Formula & Space group & Theory & Result \\
\hline
Cs$_{2}$Mn$_{2}$Cl$_{7}$ & Cmmm & r2SCAN+U+rVV10 & avg. Bader charge (Cs) 0.90 e; avg. Bader charge (Mn) 1.51 e; avg. Bader charge (Cl) -0.69 e \\
Ni5Cr(PO4)6 & R3 & r2SCAN+U & avg. Bader charge (Ni) 1.51 e; avg. Bader charge (Cr) 2.21 e; avg. Bader charge (P) 3.89 e; avg. Bader charge (O) -1.38 e \\
pentacopper silicide & P$\bar{6}$2m & DFT (r2SCAN) & avg. Bader charge (Cu) -0.01 e; avg. Bader charge (Si) 0.07 e \\
Mn$_{2}$NiAuN & P4/mmm & DFT (r2SCAN) & avg. Bader charge (Mn) 1.10 e; avg. Bader charge (Ni) 0.38 e; avg. Bader charge (Au) -1.07 e; avg. Bader charge (N) -1.51 e \\
Ca2NiOsO6 & P21/c & r2SCAN+U & avg. Bader charge (Ca) 1.61 e; avg. Bader charge (Ni) 1.36 e; avg. Bader charge (Os) 2.51 e; avg. Bader charge (O) -1.18 e \\
Rb2CoCl5 & P2/m & r2SCAN+U+rVV10 & avg. Bader charge (Rb) 0.88 e; avg. Bader charge (Co) 1.30 e; avg. Bader charge (Cl) -0.61 e \\
SrPuRuO6 & P-31c & r2SCAN+U & avg. Bader charge (Sr) 1.70 e; avg. Bader charge (Pu) 2.59 e; avg. Bader charge (Ru) 2.11 e; avg. Bader charge (O) -1.07 e \\
K$_{2}$InCl$_{5}$·H$_{2}$O & Pnma & DFT (r2SCAN) & avg. Bader charge (K) 0.89 e; avg. Bader charge (In) 1.80 e; avg. Bader charge (O) -1.25 e; avg. Bader charge (H) 0.63 e; avg. Bader charge (Cl) -0.72 e \\